{"formula": "OH + H on Ge(100)-(2×1), one each per dimer, OH same-side along the row", "case": "recoil ejection of H from the surface, kick along the outward normal to the H atom, which has 1 H-O bond to the surface and is outermost, 1.28 nm² cell at 0 K, one trajectory after a recoil of 5.664 eV", "xc": "r2SCAN molecular dynamics", "pull-back force on H at 1.72 fs [eV/Å]": 5.11, "pull-back force on H at 3.96 fs [eV/Å]": 4.48, "pull-back force on H at 8.47 fs [eV/Å]": 0.85, "pull-back force on H at 14.99 fs [eV/Å]": 0.05, "pull-back force on H at 22.67 fs [eV/Å]": 0.03}